Calculated properties

Compound & Symmetry & Case & Theory & Remark & Result \\
\hline
In-Ga-Zn oxide (amorphous, 3:2:1 metal atomic ratio) & - & Ga atom (bonded to 4 O and 1 H; to 4 O without the defect; 1.72 Å from the defect) at an O vacancy holding one H (charge +1; as H on metal; the missing O was bonded to 1 In, 1 Ga and 1 Zn; nearest metals Ga at 1.8 Å, Zn at 1.9 Å, In at 2.3 Å, Ga at 3.2 Å and Ga at 3.5 Å) & r2SCAN & not checked against measurements; a learned potential made the glass; without the cell's charged background, about 0.2 eV higher per unit of positive charge; with the core hole its sign may differ & initial-state Ga 1s binding-energy shift (relative to its element's mean in the defect-free film) 0.38 eV; initial-state Ga 1s binding-energy shift (relative to the same atom without the defect) 0.54 eV \\
HfO$_2$ & Pca2$_1$ & substitutional Mg impurity at the Hf site (MgHf), charge -1, spin 1/2, about C1 symmetry, nucleus: O with 1 Mg at 2.11 Å and 2 Hf at 2.24 to 2.26 Å, with the most spin & PBEsol on HSE06 geometries & this charge is never the stable one; the electron may be partly the host's own & isotropic ¹⁷O hyperfine coupling a -24.0 MHz; axial ¹⁷O hyperfine coupling b (A∥ = a + 2b) -90.4 MHz; quadrupole coupling eQVzz/h of ¹⁷O -9.59 MHz; net spin on the atom (in its Voronoi cell) 0.613 electrons \\
OH-terminated α-cristobalite SiO$_2$(101) with 4.9 single Si-OH groups per nm² & - & band of the rock of CH3 bonded to C (mixed with the rock of CH2 bonded to C and N; the 4th highest in wavenumber of 7 such; 3 modes per cell) at the reacting site after the step O-H* + Hf(NEt2)4 → O-Hf(NEt2)3* + HNEt2, A$_{cell}$ = 1.6 nm² & r²SCAN+rVV10 & such values missed their lab check in r2SCAN+rVV10; the product may have lower forms & harmonic wavenumber of the band's lowest mode 772 cm-1; harmonic wavenumber of the band's highest mode 809 cm-1 \\
non-crystalline Ga-Zn oxide of metal composition Ga:Zn = 2:1 & - & Ga atom (bonded to 5 O; 2.40 Å from the defect) at interstitial H (charge -1; as a hydroxyl; nearest metals Ga at 2.4 Å, Zn at 2.4 Å, Zn at 2.5 Å, Ga at 3.0 Å and Ga at 3.4 Å) & LAK on r²SCAN geometries & such values missed their lab check; a learned potential made the glass; metals trap two of the electrons; includes a lasting rearrangement of the glass & quadrupole coupling C_Q of ⁷¹Ga 31.6 MHz \\
In-Ga-Zn oxide (amorphous, 1:4:1 metal atomic ratio) & - & In atom (with a share of the trapped electrons; neighbours O at 2.14, 2.23, 2.42 and 2.47 Å; nearest metal Zn at 2.71 Å; 4.24 Å from the defect) at interstitial H (charge -1; as a hydroxyl; nearest metals Ga at 2.4 Å, Zn at 2.5 Å, Ga at 2.8 Å, In at 2.8 Å and Zn at 3.0 Å) & r2SCAN & such values missed their lab check, which had only other elements; a learned potential made the glass; metals trap two of the electrons, and in HSE06 such forms are almost never as stable as charge +1 & quadrupole coupling C_Q of ¹¹⁵In -354 MHz; field-gradient asymmetry η 0.39 \\
amorphous In-Ga oxide (In:Ga = 1:2) & - & Ga atom (bonded to 5 O; 3.78 Å from the defect) at interstitial H (charge -1; as H on metal; nearest metals Ga at 1.6 Å, In at 2.5 Å, Ga at 2.7 Å, Ga at 2.8 Å and In at 3.5 Å) & LAK on r²SCAN geometries & such values missed their lab check; a learned potential made the glass; usually not the lowest form at this charge; includes a lasting rearrangement of the glass & quadrupole coupling C_Q of ⁷¹Ga 13.2 MHz \\
gaseous SnCl2(py) & - & name: dichloro(pyridine)tin & G0W0@ωB97X-D3(BJ)//ωB97X-D3(BJ) & not checked against measurements & binding energy of occupied level 14 (counted from the highest, with levels of like energy grouped) 17.2 eV; binding energy of occupied level 15 (counted from the highest, with levels of like energy grouped) 17.3 eV; binding energy of occupied level 16 (counted from the highest, with levels of like energy grouped) 18.9 eV; binding energy of occupied level 17 (counted from the highest, with levels of like energy grouped) 21.6 eV; binding energy of occupied level 18 (counted from the highest, with levels of like energy grouped) 23.2 eV; binding energy of occupied level 19 (counted from the highest, with levels of like energy grouped) 23.6 eV \\
magnesium at the Σ9 (114)[1$\bar{1}$0] symmetric tilt grain boundary in fcc iridium & - & solute coverage of one atom per 1.25 nm² & PBEsol & only its sign in r2SCAN was checked against measurements; the parted cell's thin grains changed as it relaxed & Rice-Wang change in the work of separation per solute atom (negative if embrittling) (solute at its most stable site on either fracture surface) -0.90 eV \\